Simulation summary

MGGAC gives trigonal Ag3RbSe2 [P-3m1] a hole effective mass (harmonic mean over directions) of 0.612 m_0.
GAM gives tetragonal CdHgSe4Zn2 [I-4] a hole effective mass (harmonic mean over directions) of 0.113 m_0, a largest normal-mode wavenumber at the simulation cell's Brillouin-zone center of 175.9 cm^-1 and a mixing enthalpy with respect to I-42d CdZnSe2 and I-42d HgZnSe2 of 0.254 meV per atom.
OFR2 gives tetragonal IO4Sb3 [P4/mmm] a hole effective mass (harmonic mean over directions) of 1.366 m_0.
GLLB-SC gives trigonal AsBaPS8Ti [P3] a hole effective mass (harmonic mean over directions) of 1.231 m_0.
r2SCAN gives trigonal SeTe5Zn6 [P3m1] a hole effective mass (harmonic mean over directions) of 0.283 m_0.
LDA predicts that HgPb3Se3Te [R3m] has a hole effective mass (harmonic mean over directions) of 0.327 m_0.
PBEsol gives tetragonal Cl4CsGeRb [I4mm] a hole effective mass (harmonic mean over directions) of 0.189 m_0, a shear modulus (VRH average) of 9.09 GPa, a Young's modulus E in the Hill approximation of 23.84 GPa, a second-order elastic constant C11 of 47.55 GPa, a second-order elastic constant C12 of 6.92 GPa and a second-order elastic constant C13 of 10.27 GPa.
r²SCAN+D4 gives monoclinic AsBrCdS2 [C2/m] a hole effective mass (harmonic mean over directions) of 0.837 m_0.